- ZnGaInO₄ (P2/m), nitrogen in an interstitial position, Ga and Zn ordered in rows, charge +1, spin 1, about Cs symmetry, nucleus: Ga with 5 O at 1.87 to 2.11 Å, 2.59 Å from the atom with the most spin: HSE06 (remark: this charge is never the stable one; the isotropic part lacks core polarization) ⁶⁹Ga principal hyperfine coupling constant (smallest in magnitude) 14.3 MHz, intermediate-magnitude principal value of the ⁶⁹Ga hyperfine tensor 14.9 MHz, principal value of A(⁶⁹Ga) with the greatest magnitude 21.0 MHz